DFT results

IrPdSi (Pnma, No. 62) was studied in r²SCAN, where its Ir 5d partial density of states at the Fermi level per eV per Ir atom equals 0.76, its Pd 4d partial density of states at the Fermi level per eV per Pd atom equals 0.37 and its Si 3p partial density of states at the Fermi level per eV per Si atom equals 0.26.

Within r²SCAN, Sc$_3$Rh$_5$Si$_2$ (P4/mbm, No. 127) is found to have a Sc 3d partial density of states at the Fermi level per eV per Sc atom of 0.26, a Rh 4d partial density of states at the Fermi level per eV per Rh atom of 0.19 and a Si 3p partial density of states at the Fermi level per eV per Si atom of 0.12.

SrRhInSn (R3m, No. 160) was studied in r²SCAN, where its Sr 4d partial density of states at the Fermi level per eV per Sr atom equals 0.39, its Rh 4d partial density of states at the Fermi level per eV per Rh atom equals 0.58, its In 5s partial density of states at the Fermi level per eV per In atom equals 0.068, its In 5p partial density of states at the Fermi level per eV per In atom equals 0.43, its Sn 5s partial density of states at the Fermi level per eV per Sn atom equals 0.032 and its Sn 5p partial density of states at the Fermi level per eV per Sn atom equals 0.46.

SrCaAg (Pnma) was studied in r²SCAN, where its Sr 4d partial density of states at the Fermi level per eV per Sr atom equals 0.69, its Ca 3d partial density of states at the Fermi level per eV per Ca atom equals 0.64 and its Ag 4d partial density of states at the Fermi level per eV per Ag atom equals 0.027.

Within r²SCAN, ScCrPt$_4$Ga$_2$ (P4/mmm, No. 123) is found to have a Sc 3d partial density of states at the Fermi level per eV per Sc atom of 0.15, a Cr 3d partial density of states at the Fermi level per eV per Cr atom of 0.23, a Pt 5d partial density of states at the Fermi level per eV per Pt atom of 0.081, a Ga 4s partial density of states at the Fermi level per eV per Ga atom of 0.005 and a Ga 4p partial density of states at the Fermi level per eV per Ga atom of 0.12.

Within r²SCAN, BaSr$_3$Mg (C2/m, No. 12) is found to have a Ba 5d partial density of states at the Fermi level per eV per Ba atom of 1.14 and a Sr 4d partial density of states at the Fermi level per eV per Sr atom of 0.85.

Within r²SCAN+rVV10, Y$_4$ZrSb$_5$ (I4/m, No. 87) is found to have an Y 4d partial density of states at the Fermi level per eV per Y atom of 0.29, a Zr 4d partial density of states at the Fermi level per eV per Zr atom of 0.83, a Sb 5s partial density of states at the Fermi level per eV per Sb atom of 0.002 and a Sb 5p partial density of states at the Fermi level per eV per Sb atom of 0.096.

La$_6$Ir$_3$Pt (P2$_1$/m, No. 11) was studied in r²SCAN, where its La 5d partial density of states at the Fermi level per eV per La atom equals 0.65, its La 4f partial density of states at the Fermi level per eV per La atom equals 0.063, its Ir 5d partial density of states at the Fermi level per eV per Ir atom equals 0.12 and its Pt 5d partial density of states at the Fermi level per eV per Pt atom equals 0.11.

Within r²SCAN+rVV10, Ba6SbTe2I3 (C2/m) is found to have a Ba 5d partial density of states at the Fermi level per eV per Ba atom of 0.68, a Sb 5s partial density of states at the Fermi level per eV per Sb atom of 0.001, a Sb 5p partial density of states at the Fermi level per eV per Sb atom of 0.055, a Te 5s partial density of states at the Fermi level per eV per Te atom of 0.001, a Te 5p partial density of states at the Fermi level per eV per Te atom of 0.033 and an I 5p partial density of states at the Fermi level per eV per I atom of 0.031.

Within r²SCAN, YMg$_8$Ag$_4$ (I4/mmm, No. 139) is found to have an Y 4d partial density of states at the Fermi level per eV per Y atom of 1.84 and an Ag 4d partial density of states at the Fermi level per eV per Ag atom of 0.041.

Within r²SCAN, Sc$_6$Sb$_3$As$_2$Te (C2/m, No. 12) is found to have a Te 5p partial density of states at the Fermi level per eV per Te atom of 0.059.

Within r²SCAN, Zr2Nb2Ru (I4/mmm) is found to have a Zr 4d partial density of states at the Fermi level per eV per Zr atom of 0.75, a Nb 4d partial density of states at the Fermi level per eV per Nb atom of 1.03 and a Ru 4d partial density of states at the Fermi level per eV per Ru atom of 0.41.

NbVAl$_2$ (P4/mmm, No. 123) was studied in r²SCAN, where its Nb 4d partial density of states at the Fermi level per eV per Nb atom equals 0.41, its V 3d partial density of states at the Fermi level per eV per V atom equals 0.62 and its Al 3p partial density of states at the Fermi level per eV per Al atom equals 0.12.

Within r²SCAN, LaAgIn$_6$ (Cmmm, No. 65) is found to have a La 5d partial density of states at the Fermi level per eV per La atom of 0.79, a La 4f partial density of states at the Fermi level per eV per La atom of 0.13, an Ag 4d partial density of states at the Fermi level per eV per Ag atom of 0.045, an In 5s partial density of states at the Fermi level per eV per In atom of 0.087 and an In 5p partial density of states at the Fermi level per eV per In atom of 0.34.

Within r²SCAN+U, BaCeI4 (C2/c) is found to have a Ba 5d partial density of states at the Fermi level per eV per Ba atom of 0.019, a Ce 5d partial density of states at the Fermi level per eV per Ce atom of 0.38, a Ce 4f partial density of states at the Fermi level per eV per Ce atom of 2.69 and an I 5p partial density of states at the Fermi level per eV per I atom of 0.007.

La$_3$PdPt$_2$In$_3$ (P$\bar{6}$2m, No. 189) was studied in r²SCAN, where its La 5d partial density of states at the Fermi level per eV per La atom equals 0.94, its La 4f partial density of states at the Fermi level per eV per La atom equals 0.14, its Pd 4d partial density of states at the Fermi level per eV per Pd atom equals 0.30, its Pt 5d partial density of states at the Fermi level per eV per Pt atom equals 0.20, its In 5s partial density of states at the Fermi level per eV per In atom equals 0.049 and its In 5p partial density of states at the Fermi level per eV per In atom equals 0.91.